r2SCAN gives SmIr₂B₂ in No. 70 a density of 12.47 g/cm³, an energy above competing phases of -49 meV/atom and a states at Fermi level of 0.41 per eV per atom.

r2SCAN predicts that K₂CdP₂O₇ in No. 15 has a density of 3.64 g/cm³, an energy above competing phases of -25 meV/atom and a cohesive energy of 4.79 eV/atom.

r2SCAN predicts that Cs₃GdO₃ in No. 2 has a density of 5.23 g/cm³, an energy above competing phases of 26 meV/atom and a cohesive energy of 4.14 eV/atom.

r2SCAN gives K₂ZrTeO₆ in No. 146 a density of 4.15 g/cm³ and a cohesive energy of 4.88 eV/atom.

PBE predicts that NaW₂P₃ in No. 194 has a density of 7.98 g/cm³, an energy above competing phases of -2 meV/atom, a cohesive energy of 5.14 eV/atom and a states at Fermi level of 0.39 per eV per atom.

r2SCAN gives Tl2Ca3O6 in C2/m a density of 6.31 g/cm³, an energy above competing phases of 48 meV/atom and a cohesive energy of 4.58 eV/atom.

r2SCAN+rVV10 predicts that LuIr₂Ge₂ in No. 139 has a density of 13.77 g/cm³, an energy above competing phases of 99 meV/atom, a cohesive energy of 6.33 eV/atom and a states at Fermi level of 0.32 per eV per atom.

Experiment gives PdSe (P42/m) a density of 7.8 g/cm³. r2SCAN+rVV10 gives PdSe in No. 166 a density of 7.55 g/cm³, a cohesive energy of 3.77 eV/atom and a states at Fermi level of 0.595 per eV per atom.